DFT results

trigonal Ni7CrO16 (space group P-3m1) by r²SCAN+U+rVV10 => formation energy -0.8 eV/atom
Heusler LiNi2Sn by r2SCAN => formation energy -0.2 eV/atom
tetragonal Cu2CdGeTe4 (space group I-4) by r²SCAN+rVV10 => volume 28 Å³/atom
tetragonal Mg2HgCdTe4 (space group I-42m) by an optimally tuned hybrid (PBE-based, with a spin-orbit correction) => calculated excess of the least direct gap over the band gap, by the optimally tuned hybrid 0.00 eV